Computed values

Calculations on BiCuO₅As (P-1, no. 2) with DFT-r2SCAN yield a hole mass (at 17° from b) of 12 m_e, a hole mass (at 6° from [10−1]) of 16 m_e and a hole mass (at 20° from [111]) of 25 m_e.

Calculations on Ba2AcPaN4 (P2/m) with DFT-r2SCAN yield a permittivity at 633 nm (ε1) of 7.4 and a permittivity at 633 nm (ε2) of 2.5.

With r2SCAN+rVV10, we obtain for P2N6H10S (P21/c) an electrons per atom (filled shells, P 3p) of 1.5, a band centre from the valence band top (filled shells, P 3p) of -6.40 eV, an electrons per atom (filled shells, N 2p) of 4.4, a band centre from the valence band top (filled shells, N 2p) of -4.63 eV, an electrons per atom (filled shells, H 1s) of 0.5 and a band centre from the valence band top (filled shells, H 1s) of -7.19 eV.

With r2SCAN+rVV10, we obtain for La₃Sb₂S (Fddd, no. 70) a states at the Fermi level per eV per atom of its element (La 5d) of 0.49, a states at the Fermi level per eV per atom of its element (La 4f) of 0.082, a states at the Fermi level per eV per atom of its element (Sb 5s) of 0.002, a states at the Fermi level per eV per atom of its element (Sb 5p) of 0.088 and a states at the Fermi level per eV per atom of its element (S 3p) of 0.040.

Calculations on KFeSeS (C2) with r2SCAN+rVV10 yield a mean Bader basin volume (K) of 21.7 Å³, a mean Bader basin volume (Fe) of 12.1 Å³, a mean Bader basin volume (Se) of 35.9 Å³ and a mean Bader basin volume (S) of 32.9 Å³.

With DFT-r2SCAN, we obtain for AlMo₂Ti (F-43m, no. 216) a reflectance (450 nm) of 56 %, a reflectance (550 nm) of 55 %, a reflectance (633 nm) of 54 % and a reflectance (650 nm) of 55 %.

With DFT-r2SCAN, we obtain for Pt2AlCrO8 (Immm) a log moment slope with log volume of 1.95 and a hydrostatic bulk modulus of 249 GPa.

With r2SCAN+U, we obtain for CoCa₅O₆ (C2/m, no. 12) a nearest neighbours (Co–O) of 2.27 Å and a nearest neighbours (Ca–O) of 2.33 Å.

With DFT-r2SCAN, we obtain for MnB₄ (Immm, no. 71) an elastic constant (C11) of 553 GPa, an elastic constant (C12) of 112 GPa, an elastic constant (C13) of 85.7 GPa, an elastic constant (C22) of 576 GPa, an elastic constant (C23) of 49.2 GPa and an elastic constant (C33) of 1006 GPa.

With DFT-r2SCAN, we obtain for GaNi₈As₂ (C2/m, no. 12) a computed band gap of 0.00 eV.

Calculations on Ga₂Y₅Sb₂ (Cmce, no. 64) with r2SCAN+rVV10 yield a mean Bader charge (Y) of 1.57 e, a mean Bader charge (Ga) of -2.04 e and a mean Bader charge (Sb) of -1.89 e.

Calculations on YPd2Ga (R-3m) with DFT-r2SCAN yield an energy of formation of -0.86 eV per atom.

Calculations on AuCa₃ (P2₁/m, no. 11) with DFT-r2SCAN yield a daylight through a 10 nm film of 51 %, a width of hyperbolic range of 0.00 eV and a mean interband ε2 from 800 to 2500 nm of 30.

With DFT-r2SCAN, we obtain for In₃Ag₂PdLa₃ (P-62m, no. 189) a resistivity times mean free path along worst axis of 30.3 ×10⁻¹⁶ Ω m².

Calculations on ZnPt₇Si₂ (I4/mmm, no. 139) with DFT-r2SCAN yield a field gradient Vzz (Zn) of 0.29 ×10²¹ V/m², a field gradient's asymmetry (Zn) of 0.00, a quadrupole coupling size (Zn) of 0.861 MHz, a highest NQR line (Zn) of 0.258 MHz, a field gradient Vzz (Si) of 0.55 ×10²¹ V/m² and a field gradient's asymmetry (Si) of 0.00.

Calculations on Ti2Si (P63/mmc) with DFT-r2SCAN yield a shear modulus of 94.3 GPa, a Young's modulus of 233 GPa, a Poisson ratio of 0.24, a density of 4.58 g/cm³, a hydrostatic bulk modulus of 148 GPa and a universal anisotropy index of 0.11.